Computed values

CaMnO(AsO4) in C2/c, #15 was studied in r2SCAN meta-GGA, where its highest magnetic moment on any atom equals 3.12 Bohr magnetons, its volume magnetization μ0M equals 0.00 T and its energy by which FM order is favored over the best competing order equals -17 meV per magnetic atom.
Within r2SCAN meta-GGA, Ca2CoO4 in Pnma, #62 is found to have a density ρ of 3.47 g/cm3 and an atomization energy per atom of 5.20 eV atom⁻¹.
Within r2SCAN meta-GGA, Li5VP3 in Imm2 is found to have a magnetic moment per atom of 0.11 μB per atom.
CaMg2Pd in Cmcm was studied in r2SCAN meta-GGA, where its magnetic moment per atom equals 0.00 μB per atom.
Cr2B(111) surface in I4/mcm, #140 (without spin polarization) was studied in r2SCAN meta-GGA, where its work function φ equals 4.40 eV. As measured, Cr2B (phase not stated) has a work function of 2.46 eV (thermionic emission).
Ag3VO4 in I-42m was studied in r2SCAN meta-GGA, where its r2SCAN electronic dielectric constant equals 5.05.
Within r2SCAN+rVV10, IrTa2O7 in Pnna, #52 is found to have a highest magnetic moment on any atom of 0.32 Bohr magnetons, a volume magnetization μ0M of 0.00 T and an energy by which FM order is favored over the best competing order of -29 meV per magnetic atom.
The (114) surface of Mn4Ni3Al in Imm2 was studied in r2SCAN meta-GGA, where its surface energy γ equals 1.77 J/m2.
Within r2SCAN meta-GGA, LiScO2 in I41/amd is found to have a volume of 10.1 Å^3/atom.
Within HSE06 hybrid DFT, WO3 in P4/nmm is found to have a calculated band gap of 1.76 eV. Measurements on WO3 (phase not stated) find a band gap of 2.8 eV (indirect, approximate).
Within r2SCAN meta-GGA, Ca2La3Ge5 in Cmcm, #63 (remark: the magnetic order is undecided) is found to have a highest magnetic moment on any atom of 0.12 Bohr magnetons, a volume magnetization μ0M of 0.01 T and a Fermi-level spin polarization magnitude of 2 %.
MgZrFe4 in F-43m was studied in DFT (PBEsol), where its volume equals 13.2 Å^3/atom.
Within r2SCAN meta-GGA, MnGa2 in P4/mmm, #123 is found to have a highest magnetic moment on any atom of 3.45 Bohr magnetons, a volume magnetization μ0M of 0.00 T, a Fermi-level spin polarization magnitude of 0.00 % and an energy by which FM order is favored over the best competing order of -5.7 meV per magnetic atom.
Ca2Cu5CoO8 in P-4m2, #115 was studied in r2SCAN+U, where its modulus of rigidity (G) equals 67 GPa and its Young's modulus of elasticity equals 178 GPa.
Within diffusion Monte Carlo on cohesion (with LDA's fixed nodes), CsSrH3 in Pm-3m is found to have a cohesive energy E_coh from diffusion quantum Monte Carlo of 2.35 eV atom⁻¹.
ZrSeF2 in P-1, #2 was studied in r2SCAN+rVV10, where its formation energy equals -3.10 eV atom⁻¹.